compound & space group & measured & theory & result \\
\hline
Au5Ni & P4/mmm & - & EAM (force field) & elastic modulus C$_{44}$ 48.09 GPa; Poisson's ratio from the Hill-averaged bulk and shear moduli 0.408; aggregate compressional wave velocity V$_P$ 3.349 km/s; transverse wave speed c$_T$ in a polycrystalline solid 1.320 km/s; Debye temperature (elastic) 176.7 K \\
HfZr3Pd2 & P4mm & - & SevenNet-0 (machine-learned potential) & elastic modulus C$_{44}$ 18.96 GPa; Poisson's ratio from the Hill-averaged bulk and shear moduli 0.420; aggregate compressional wave velocity V$_P$ 4.139 km/s; transverse wave speed c$_T$ in a polycrystalline solid 1.540 km/s; Debye temperature (elastic) 191.3 K \\
RbNaCdSnCl$_6$ & #146 & - & PET-MAD-S 1.6 (machine-learned potential) & elastic modulus C$_{44}$ 9.92 GPa; Poisson's ratio from the Hill-averaged bulk and shear moduli 0.364; aggregate compressional wave velocity V$_P$ 3.472 km/s; transverse wave speed c$_T$ in a polycrystalline solid 1.606 km/s; Debye temperature (elastic) 175.5 K \\
NbPtZn & #187 & - & PET-MAD-S 1.6 (machine-learned potential) & elastic modulus C$_{44}$ 55.33 GPa; Poisson's ratio from the Hill-averaged bulk and shear moduli 0.301; aggregate compressional wave velocity V$_P$ 4.882 km/s; transverse wave speed c$_T$ in a polycrystalline solid 2.605 km/s; Debye temperature (elastic) 347.7 K \\
K$_3$Au$_2$I & #123 & - & SevenNet-0 (machine-learned potential) & elastic modulus C$_{44}$ 6.44 GPa; Poisson's ratio from the Hill-averaged bulk and shear moduli 0.284; aggregate compressional wave velocity V$_P$ 2.216 km/s; transverse wave speed c$_T$ in a polycrystalline solid 1.217 km/s; Debye temperature (elastic) 122.9 K \\
VPd$_2$Au & #123 & - & SevenNet-0 (machine-learned potential) & elastic modulus C$_{44}$ 68.50 GPa; Poisson's ratio from the Hill-averaged bulk and shear moduli 0.373; aggregate compressional wave velocity V$_P$ 4.420 km/s; transverse wave speed c$_T$ in a polycrystalline solid 1.988 km/s; Debye temperature (elastic) 268.4 K \\
Ba2TeCl2 & P-3m1 & - & PET-OMat-S (machine-learned potential) & elastic modulus C$_{44}$ 16.63 GPa; Poisson's ratio from the Hill-averaged bulk and shear moduli 0.305; aggregate compressional wave velocity V$_P$ 3.309 km/s; transverse wave speed c$_T$ in a polycrystalline solid 1.753 km/s; Debye temperature (elastic) 173.2 K \\
FrKBr$_2$ & #166 & - & PET-MAD-S 1.6+D3(BJ) (machine-learned potential) & elastic modulus C$_{44}$ 9.59 GPa; Poisson's ratio from the Hill-averaged bulk and shear moduli 0.265; aggregate compressional wave velocity V$_P$ 2.303 km/s; transverse wave speed c$_T$ in a polycrystalline solid 1.302 km/s; Debye temperature (elastic) 123.5 K \\
ZrIrP & P-62m & - & PET-MAD-S 1.6 (machine-learned potential) & elastic modulus C$_{44}$ 78.63 GPa; Poisson's ratio from the Hill-averaged bulk and shear moduli 0.311; aggregate compressional wave velocity V$_P$ 5.229 km/s; transverse wave speed c$_T$ in a polycrystalline solid 2.738 km/s; Debye temperature (elastic) 365.8 K \\
Ag$_2$CdGeTe$_4$ & #121 & - & DFT-PBEsol & elastic modulus C$_{44}$ 20.15 GPa; Poisson's ratio from the Hill-averaged bulk and shear moduli 0.363; aggregate compressional wave velocity V$_P$ 3.292 km/s; transverse wave speed c$_T$ in a polycrystalline solid 1.526 km/s; Debye temperature (elastic) 162.5 K \\
tetragonal HfO$_2$ & - & HfO2 (phase not stated): Poisson's ratio 0.25 (bulk value) & PET-OMAD-S (machine-learned potential) & elastic modulus C$_{44}$ 28.44 GPa; Poisson's ratio from the Hill-averaged bulk and shear moduli 0.323 \\
BaZrAs$_2$O$_8$ & #164 & - & SevenNet-l3i5 (machine-learned potential) & elastic modulus C$_{44}$ 33.75 GPa; Poisson's ratio from the Hill-averaged bulk and shear moduli 0.281; aggregate compressional wave velocity V$_P$ 4.829 km/s; transverse wave speed c$_T$ in a polycrystalline solid 2.666 km/s; Debye temperature (elastic) 342.6 K \\